First-principles data

| compound | space group | case | method | remark | result |
|---|---|---|---|---|---|
| ScRhIr2B2 | Cmmm | - | r²SCAN | - | rhodium electric field gradient (EFG) asymmetry parameter 0.69 |
| ordered Ba0.5Ca0.5IrN | P-4m2 | - | r²SCAN | - | V_zz at the Ir nucleus -54.6 ×10²¹ V/m²; iridium electric field gradient (EFG) asymmetry parameter 0.05; Ir quadrupolar coupling magnitude 1077 MHz; highest NQR transition frequency for Ir 539 MHz |
| Ta2NiSe7 | C2/m | conduction electrons | r2SCAN + spin-orbit coupling | The undoped crystal's own electrons and holes change the coefficient by 10 μV/K or more up to 10²⁰ per cm³ at 300 K, up to 10²⁰ at 600 K and up to 10²¹ at 900 K, and the second set's often at heavier doping and lower temperature too. Those values, of which some even have their sign reversed, hang on the overlap, and on giving electrons and holes the same relaxation time. r2SCAN can close a real gap. HSE06 gives these bands no gap | peak thermoelectric power factor per relaxation time at 900 K 3.1 ×10¹⁰ W/(m K² s) |
| YAuS2 | R-3m | 197Au Mössbauer spectrum | r2SCAN+rVV10 | - | Au quadrupole splitting -5.14 mm/s; V_zz at the Au nucleus -48.5 ×10²¹ V/m²; gold electric field gradient (EFG) asymmetry parameter 0.00 |